LDA gives Ga2TeSe4 (space group I4/m) (+1% [001] uniaxial strain) a conduction-band effective mass of 0.22 m₀.
LDA predicts that ordered WSe0.25Te1.75 (space group Pm) (+2.4% [100] uniaxial strain) has a conduction-band effective mass of 0.50 m₀.